{"compound": "gallium aluminum antimonide GaAl4Sb5", "space_group": "Imm2", "system": "(100) slab, 6.5 Å film", "method": "DFT (r2SCAN)", "IP [eV]": 5.1}
{"compound": "hafnium silicide HfSi2", "space_group": "Fddd", "system": "(100) slab, 3.8 Å film", "method": "DFT (PBE)", "specific surface energy [J/m^2]": 1.8}
{"compound": "W", "space_group": "Im-3m", "method": "DFT (PBE)", "DOS within ~0.4 eV of EF [states/eV per atom]": 0.467}
{"compound": "TiW2CN2", "space_group": "P-6m2", "system": "(11-20) surface, 7.2 Å film", "method": "DFT (PBEsol)", "calculated bandgap [eV]": 0.0}
{"compound": "zircon-type BNbO4", "system": "neutral oxygen vacancy, 36-atom cell, from the pure elements", "method": "optB86b-vdW", "remark": "doubtful: it includes the strain energy of another functional's geometry", "defect formation energy [eV]": 5.2}
{"compound": "LiPF6", "space_group": "R-3", "system": "neutral Li interstitial, under +3% of biaxial strain in the (0001) plane (on the ordered crystal's own axes), 32-atom cell, from the pure elements", "method": "MS2", "remark": "doubtful: it includes the strain energy of another functional's geometry", "defect formation energy [eV]": 0.3}
{"compound": "HgCd3Cl5Br3", "space_group": "Cm", "method": "MACE-MPA-0+D3(BJ) (machine-learned potential)", "bulk modulus B0 [GPa]": 16}
{"compound": "iron vanadium telluride FeVTe4", "space_group": "P-6m2", "system": "neutral tellurium vacancy (next to 3 V), 24-atom cell", "method": "rev-vdW-DF2", "DOS within ~0.4 eV of EF [states/eV per atom]": 0.779, "electron spin polarization in an energy window around EF [%]": -8.26, "total magnetization of the cell [μ_B]": 7.391, "largest local spin magnetic moment μ_spin [μ_B]": 1.795}
{"compound": "SnSi2Ge", "space_group": "R3m", "method": "DFT (PBE)", "volumetric mass density [g/cc]": 4.122, "avg. NN distance rNN [Å]": 2.479, "cell length a [Å]": 4.128, "lattice parameter c [Å]": 20.27, "average distance between Si and its 4 nearest neighbours [Å]": 2.531, "average distance between Ge and its 4 nearest neighbours [Å]": 2.482}
{"compound": "lithium gold fluoride LiAuF6", "space_group": "R-3", "method": "PET-OMAD-S (machine-learned potential)", "atomic volume [A^3/atom]": 13}
{"compound": "Ba2SiGe3", "space_group": "Imm2", "method": "DFT (PBEsol)", "atomic volume [A^3/atom]": 27}
{"compound": "Sc2Ge2S5", "space_group": "P-3m1", "system": "nanosheet, 2 layers", "method": "rev-vdW-DF2", "cleavage energy Ecl [J/m^2]": 0.3}